First-principles data

germanium (100) surface in the 2×1 reconstruction with one hydrogen atom at each end of every dimer, etch step (*Ge)2(*GeH)GeH + H2O(g) + H2O(g) → (*Ge)2(*GeH)Ge(OH) + H2(g) + H2O(g) (H2O replacing H, with a second H2O as the proton's relay), 1.28 nm² cell | RPBE//r2SCAN+rVV10 (remark: not checked against measurements) | co-adsorption energy of both molecules before reaction (negative if bound): 0.09 eV | reaction energy (from the separated reactants to the separated products): 0.10 eV | reaction energy (from the separated reactants to the adsorbed products, before desorption): 0.08 eV | desorption energy of both gaseous products: 0.02 eV
α-cristobalite SiO2(101) with 4.9 single silanols per nm², etch step (*O)3SiCl + HF(g) + H2O(g) → (*O)2SiClF + *OH + H2O(g) (HF breaking the Si-O back bond, with H2O as the proton's relay), 1.63 nm² cell | HSE06-D3(BJ)//r2SCAN+rVV10 (remark: not checked against measurements) | co-adsorption energy of both molecules before reaction (negative if bound): -1.32 eV | reaction energy (from the separated reactants to the separated products): 0.32 eV | reaction energy (from the separated reactants to the separated products, at the best site found): -0.30 eV | reaction energy (from the separated reactants to the adsorbed products, before desorption): -0.13 eV
Si(100)-(2×1), with one Cl on each dimer atom, etch step (*Si)2(*SiCl)SiCl + H2O(g) + H2O(g) → (*Si)2(*SiCl)Si(OH) + HCl(g) + H2O(g) (H2O replacing Cl, with a second H2O as the proton's relay), 1.18 nm² cell | HSE06-D3(BJ)//r2SCAN+rVV10 with a ωB97M-V cluster correction (remark: not checked against measurements) | co-adsorption energy of both molecules before reaction (negative if bound): -0.40 eV | reaction energy (from the separated reactants to the separated products): 0.16 eV | reaction energy (from the separated reactants to the adsorbed products, before desorption): -0.51 eV | desorption energy of both gaseous products: 0.66 eV
slab of Si0.5Ge0.5(100) with OH and H bonded to the Si and Ge atoms of each dimer, respectively, on alternating sides of the row, etch step (*Ge)(*GeH)(*Si)Si(OH) + H2O(g) + H2O(g) → (*GeH)(*Si)Si(OH)2 + *GeH + H2O(g) (H2O breaking the Si-Ge back bond, with a second H2O as the proton's relay), at the Si that starts bonded to O at 1.66, Si at 2.36, Ge at 2.39 and Ge at 2.47 Å, whose 2.39 Å bond breaks, 1.22 nm² cell | HSE06-D3(BJ)//r2SCAN+rVV10 (remark: not checked against measurements; one random arrangement of the alloy) | co-adsorption energy of both molecules before reaction (negative if bound): -1.27 eV | reaction energy (from the separated reactants to the separated products): -0.14 eV | reaction energy (from the separated reactants to the separated products, at the best site found): -0.23 eV | reaction energy (from the separated reactants to the adsorbed products, before desorption): -0.80 eV | desorption energy of the gaseous product: 0.66 eV
amorphous Si2N2O surface bearing 1.7 NH2 groups, 3.4 OH groups and 3.4 NH groups per square nanometer, etch step (*NH)2(*O)SiF + HF(g) + H2O(g) → (*NH)2SiF2 + *OH + H2O(g) (HF breaking the Si-O back bond, with H2O as the proton's relay), at the Si that starts bonded to F at 1.59, O at 1.64, N at 1.69 and N at 1.71 Å, whose 1.64 Å bond breaks, 1.18 nm² cell | HSE06-D3(BJ)//r2SCAN+rVV10 (remark: not checked against measurements; one patch of a glass that a learned potential made; one site of one small amorphous model; the surface is metastable, as it has a lower form) | co-adsorption energy of both molecules before reaction (negative if bound): -1.13 eV
β-Si3N4(0001) with 6.0 × 10¹⁴ NH2/cm² and 6.0 × 10¹⁴ NH/cm², etch step (*N)2(*NH)Si(SH) + HF(g) + H2O(g) → (*N)2(*NH)SiF + H2O(g) + H2S(g) (HF replacing SH, with H2O as the proton's relay), 1.50 nm² cell | rev-vdW-DF2//r2SCAN+rVV10 (remark: not checked against measurements; a lower adsorbed state, with the proton already passed, may exist) | co-adsorption energy of both molecules before reaction (negative if bound): -1.08 eV
AlN(10-10) with all outermost Al and N atoms singly capped by F and H respectively, etch step *AlF + *N + HF(g) + HF(g) → *AlF-F + *N-H + HF(g) (HF splitting its H-F bond over AlF and N, with a second HF as the proton's relay), 0.93 nm² cell | rev-vdW-DF2//r2SCAN+rVV10 (remark: not checked against measurements) | co-adsorption energy of both molecules before reaction (negative if bound): -0.95 eV | reaction energy (from the separated reactants to the separated products): 0.16 eV | reaction energy (from the separated reactants to the adsorbed products, before desorption): -0.28 eV | desorption energy of the gaseous product: 0.44 eV
chlorinated (0001) surface of α-Al2O3 bearing 5.1 terminal chlorine atoms and 5.1 bridging OH groups per square nanometer, etch step *AlCl + *O + HF(g) + HF(g) → *AlCl-F + *O-H + HF(g) (HF splitting its H-F bond over AlCl and O, with a second HF as the proton's relay), 1.37 nm² cell | r2SCAN+rVV10 (remark: not checked against measurements) | co-adsorption energy of both molecules before reaction (negative if bound): -0.98 eV | reaction energy (from the separated reactants to the separated products): -0.63 eV | reaction energy (from the separated reactants to the separated products, at the best site found): -0.75 eV | reaction energy (from the separated reactants to the adsorbed products, before desorption): -1.20 eV | desorption energy of the gaseous product: 0.57 eV